{"formula": "surface reaction cyclo[C(CH2CH3)CH2CH2CHCHCH](ads) → cyclo[C(CH2CH3)CH2CHCHCHCH](ads) + H(ads) on Ru(10-11)", "xc": "r2SCAN+rVV10//rev-vdW-DF2", "remark": "not checked against measurements", "reaction energy with each species adsorbed separately [eV]": -0.77}
{"formula": "hydroxylated wz-ZnO(0001) with 5.6 bridging OH per nm²", "case": "reaction OH* + EtSH → SEt* + H2O (surface group's replacement), A = 1.08 nm² per surface cell", "xc": "ωB97M-V//r2SCAN+rVV10", "remark": "not checked against measurements; the polar slab has an unscreened field; the product isn't quite the equation's", "overall reaction energy, from separated reactants to separated products [eV]": -0.66, "reaction energy ΔE, separated reactants → adsorbed products (before desorption) [eV]": -1.64, "E_des of the gaseous product [eV]": 0.98}
{"formula": "reaction SiF3* → SiF2* + F* on Ru/Si-terminated CsCl-type RuSi(110)", "xc": "RPBE//rev-vdW-DF2", "remark": "not checked against measurements", "reaction energy with each species adsorbed separately [eV]": 0.62}
{"formula": "reaction MoCl2* + H* → MoCl* + HCl* on Mo/Si-terminated tetragonal MoSi2(110)", "xc": "r2SCAN+rVV10//rev-vdW-DF2", "remark": "this method puts whole depositions too far uphill", "reaction energy with each species adsorbed separately [eV]": 2.05}
{"formula": "reaction Al(iPr-amd)Cl2* → Al(iPr-amd)Cl* + Cl* on Al/Ni-terminated NiAl(110)", "case": "iPr-amd: N,N'-diisopropylacetamidinate", "xc": "rev-vdW-DF2", "remark": "this method puts whole depositions too far uphill", "reaction energy with each species adsorbed separately [eV]": -0.03}
{"formula": "SiI3CH2CHCH2* → SiI2CH2CHCH2* + I* step on the Si-terminated PtSi(011) slab (axes b < a < c)", "xc": "RPBE//rev-vdW-DF2", "remark": "not checked against measurements", "reaction energy with each species adsorbed separately [eV]": -1.25}
{"formula": "a-Al2O3 (7.2 OH/nm²)", "case": "reaction [C5H7O2]* + Ru(tmm)(CO)3 → [C5H7O2]Ru(tmm)(CO)2* + CO (Ru(tmm)(CO)3 = tricarbonyl(trimethylenemethane)ruthenium) at a full inhibitor layer of acetylacetone (enol) (bound by Hacac + OH* → C5H7O2* + H2O; 3.6 per nm²), less one molecule per cell,, A = 1.11 nm² per cell", "xc": "rev-vdW-DF2//r2SCAN+rVV10", "remark": "not checked against measurements; one patch of a glass that a learned potential made; the slab has a lower form", "adsorbed-product state energy with respect to the isolated reactants [eV]": 0.86, "energy of the separated products relative to the separated reactants [eV]": 0.99}
{"formula": "decomposition CH2NH2* → CHNH2* + H* over Ni-terminated δ-Ni2Si(100), indexed with b < a < c", "xc": "RPBE//rev-vdW-DF2", "remark": "not checked against measurements", "reaction energy with each species adsorbed separately [eV]": 0.45}
{"formula": "Si(CH3)2(OC(CH3)(CHC(CH3)(O)))* → Si(CH3)(OC(CH3)(CHC(CH3)(O)))* + CH3* on the Mo(110) surface", "xc": "rev-vdW-DF2", "remark": "not checked against measurements", "reaction energy with each species adsorbed separately [eV]": -0.39}
{"formula": "amorphous Si-O-C network in which 9% of the atoms are C and none are H (model stoichiometry Si42C10O64)", "case": "reaction Si-O + HF → Si-F + H-O of one molecule with one Si-O bond, local geometry of one 1.68 Å bond selected for low product-state energy: target Si linked to 3 O and 1 C, outgoing O to 2 Si with a bridging angle of 125°", "xc": "r2SCAN on r2SCAN+rVV10 geometries", "remark": "the same calculation in r2SCAN+rVV10 missed its lab check on reaction energies; the glass is a bond-switching model", "net reaction energy E_rxn (reference: molecule in vacuum and empty glass matrix, negative values favorable) [eV]": -1.79}
{"formula": "low-cristobalite SiO2(101) with 4.9 single silanol groups per square nanometre", "case": "reaction O-SiH(NMe2)2* + H2O → O-SiH(NMe2)(OH)* + HNMe2 (co-reactant's ligand exchange; following O-H* + SiH(NMe2)3 → O-SiH(NMe2)2* + HNMe2; the grafted Si is bonded to one O of the surface), A = 1.63 nm² per surface cell", "xc": "rev-vdW-DF2//r2SCAN+rVV10", "remark": "not checked against measurements; other bonds change too; the by-product is still bonded", "reaction energy ΔE, separated reactants → adsorbed products (before desorption) [eV]": -0.32, "E_des of the gaseous product [eV]": -0.03}
{"formula": "bare (110) face of tungsten", "case": "reaction Si2Cl6 → Si(SiCl3)Cl2* + Cl* at a full inhibitor layer of aniline (bound by aniline → C6H6N* + ½ H2; 2.0 per nm²), less one molecule per cell,, A = 1.48 nm² per cell", "xc": "r2SCAN+rVV10", "remark": "not checked against measurements; other bonds change too", "adsorbed-product state energy with respect to the isolated reactants [eV]": -4.49}